Computed values

| crystal | symmetry | theory | DOS within ~0.4 eV of E_F [states/eV per atom] | spin polarization near E_F [%] | maximum local spin moment [Bohr magnetons] |
|---|---|---|---|---|---|
| HfZrVN3 | P-3m1 | GGA-PBE | 0.515 | 19.37 | 0.668 |